First-principles data

* the reaction N(CH3)3* → CH3N(CH2)CH3* + H* on Al-terminated γ-TiAl(110): rev-vdW-DF2 transition-state C–H bond length for the bond being broken 1.55 Å, modulus of the imaginary harmonic frequency of the transition structure on a rigid slab 1203 1/cm, Bader charge on the adsorbate in the transition state (net) -0.76 e, zero-point energy correction to the forward activation energy -0.20 eV
* atomistic model 2 of the all-amorphous SiO2-on-InGaZnO4 stack, O atom (bonded to 1 H at 0.97 Å, 2 Zn at 1.99 to 2.02 Å and 1 In at 2.28 Å; bonded to the added H; 1.0 Å into the amorphous InGaZnO4 from the interface) at interstitial H (charge +1; 0.1 Å into the amorphous InGaZnO4 from the interface) in a stack: HSE06 ΔSCF (remark: atoms' shifts narrowly missed their lab check; one small model of the interface) O 1s CLS vs. mean BE inside defect-free a-InGaZnO4 2.71 eV